Computed values

Q: What does GGA-PBE give for Cd2 F8 K1 Sc1 (space group Cm)?
A: The volume per atom is 19.5 Å³/atom.

Q: What does PET-MAD-S 1.6 (machine-learned potential) give for Cd1 Se3 Te4 Zn6 (space group R3m)?
A: The second-order elastic constant C44 is 20.51 GPa, the Poisson's ratio from the Hill-averaged bulk and shear moduli is 0.293, the longitudinal wave velocity of the polycrystalline aggregate is 3.841 km s⁻¹, the polycrystalline transverse sound velocity is 2.078 km s⁻¹ and the Debye temperature (elastic) is 230.7 K.